DFT results

Within PBE+D3(BJ), WMoS4 in #187 is found to have an a-axis lattice constant of 3.151 angstrom, a cell length c of 12.10 angstrom, a crystal density of 6.512 g/cm3, a ⟨dNN⟩ of 2.403 angstrom and a mean nearest-neighbour (NN) distance of sulfur for a coordination number of 3 of 2.403 angstrom.
Within rev-vdW-DF2, a sheet of PbSb2Te4 is found to have an a-axis lattice constant of 4.360 angstrom, a ⟨dNN⟩ of 3.097 angstrom and a thickness excluding van der Waals radii of 11.27 angstrom.
Within rev-vdW-DF2, an ultrathin sheet of MoTe2 (2L, parallel orientation, Te eclipsing Te) is found to have an a-axis lattice constant of 3.529 angstrom, a ⟨dNN⟩ of 2.729 angstrom, a thickness excluding van der Waals radii of 11.43 angstrom and an interlayer separation d (center to center) of 7.803 angstrom.
Within r2SCAN+rVV10, a sheet of BP is found to have an a-axis lattice constant of 3.199 angstrom, a ⟨dNN⟩ of 1.847 angstrom and a thickness excluding van der Waals radii of 0.000 angstrom.
Within PBE+D3(BJ), an ultrathin sheet of MoSeTe (bilayer, 180° twist, Te on top of Se) is found to have an a-axis lattice constant of 3.389 angstrom, a ⟨dNN⟩ of 2.599 angstrom, a thickness excluding van der Waals radii of 10.76 angstrom and an interlayer separation d (center to center) of 7.256 angstrom.
An ultrathin sheet of WSeTe (bilayer, 180° twist, Se above a hollow site) was studied in rVV10, where its a-axis lattice constant equals 3.473 angstrom, its ⟨dNN⟩ equals 2.646 angstrom, its thickness excluding van der Waals radii equals 10.49 angstrom and its interlayer separation d (center to center) equals 6.963 angstrom.
Within rev-vdW-DF2, an ultrathin sheet of FeBr2 (2L, parallel orientation, Br eclipsing Br) is found to have an a-axis lattice constant of 3.667 angstrom, a ⟨dNN⟩ of 2.601 angstrom, a thickness excluding van der Waals radii of 9.799 angstrom and an interlayer separation d (center to center) of 6.774 angstrom.
In the lab, ZnS (P63mc) shows a = 3.82, c = 12.48 Å (4H). In the lab, ZnS (phase not stated) shows a density of 4.09 g/cm³ (Irtran 2). 4H-ZnS in #186 was studied in GGA-PBEsol, where its a-axis lattice constant equals 3.783 angstrom, its cell length c equals 12.38 angstrom, its crystal density equals 4.218 g/cm3, its ⟨dNN⟩ equals 2.317 angstrom and its mean nearest-neighbour (NN) distance of sulfur for a coordination number of 4 equals 2.318 angstrom.
Within GGA-PBEsol, Ti4CN in I-4m2 is found to have an a-axis lattice constant of 4.163 angstrom, a cell length c of 8.810 angstrom, a crystal density of 4.731 g/cm3, a ⟨dNN⟩ of 2.059 angstrom and a mean nearest-neighbour (NN) distance of titanium for a coordination number of 3 of 2.077 angstrom.
When HCdOCl (P63mc) is measured, a = 3.66, c = 10.27 Å (CdI2 type). Within r2SCAN meta-GGA, HCdOCl in #186 is found to have an a-axis lattice constant of 3.694 angstrom, a cell length c of 10.26 angstrom, a crystal density of 4.515 g/cm3, a ⟨dNN⟩ of 1.731 angstrom and a mean nearest-neighbour (NN) distance of cadmium for a coordination number of 3 of 2.279 angstrom.
Within GGA-PBE, Y2AlN3 in #164 is found to have an a-axis lattice constant of 3.316 angstrom, a cell length c of 7.977 angstrom, a crystal density of 5.396 g/cm3, a ⟨dNN⟩ of 2.303 angstrom and a mean nearest-neighbour (NN) distance of aluminum for a coordination number of 6 of 2.217 angstrom.
SnSi2CGe2 in Imm2 was studied in GGA-PBEsol, where its a-axis lattice constant equals 3.602 angstrom, its lattice parameter b equals 3.842 angstrom, its cell length c equals 16.48 angstrom, its crystal density equals 4.837 g/cm3, its ⟨dNN⟩ equals 2.224 angstrom and its mean nearest-neighbour (NN) distance of tin for a coordination number of 2 equals 2.262 angstrom.